We ran r2SCAN on L10 GaTi (remark: doubtful: it includes the strain energy of another functional's geometry) and found that its ΔHf is -0.52 eV per atom.
When ordered Ti0.5Hf0.5C in I41/amd is calculated with PET-OMAD-S (machine-learned potential), the ΔHf is -0.92 eV per atom.
Experiment gives RuSi (phase not stated) a formation enthalpy of -84.5 kJ/mol (298 K). When CsCl-type ruthenium monosilicide is calculated with PET-OMAD-S (machine-learned potential), the ΔHf is -0.72 eV per atom.
In experiments on Mo3Si (Pm-3n), the formation enthalpy is -125.2 kJ/mol, or -0.3244 eV/atom (single crystal, 298 K). When A15 Mo3Si in Pm-3n is calculated with PBEsol, the ΔHf is -0.37 eV per atom.
When Cu2TaTi in Pmmm is calculated with r2SCAN, the ΔHf is 0.05 eV per atom.
We ran optB88-vdW on vacancy-ordered double perovskite cesium hexachlorostannate and found that its ΔHf is -1.78 eV per atom.
We ran PBEsol on MoN2V in Pmm2 and found that its ΔHf is -0.96 eV per atom.
As measured, CdSeO3 (phase not stated) has a formation enthalpy of -137.5 kcal/mol, or -1.193 eV/atom (298 K). We ran r2SCAN on CdSeO3 (cadmium selenite) in R-3c and found that its ΔHf is -0.57 eV per atom.
We ran PBEsol on GeSiW in P4/nmm and found that its ΔHf is -0.23 eV per atom.
We ran LDA on AgMg4Ni3Sb4 in P-43m and found that its ΔHf is -0.42 eV per atom.
We ran r2SCAN on AuCu2In in P3m1 and found that its ΔHf is 0.14 eV per atom.
When antiperovskite CInTi3 in Pm-3m is calculated with PET-OMat-S (machine-learned potential), the ΔHf is -0.57 eV per atom.
When Be2HgP2 in P-3m1 is calculated with r2SCAN, the ΔHf is -0.01 eV per atom.
Measurements on MgGeO3 (phase not stated) find a formation enthalpy of -1208.3 kJ/mol (298 K). When ilmenite-type magnesium metagermanate in R-3 is calculated with LDA, the ΔHf is -2.50 eV per atom.
We ran PBE on antiperovskite CCdNi3 (remark: doubtful: it includes the strain energy of another functional's geometry) and found that its ΔHf is 0.00 eV per atom.
We ran optB88-vdW on AuCl6Cs2Sb in Fm-3m and found that its ΔHf is -1.42 eV per atom.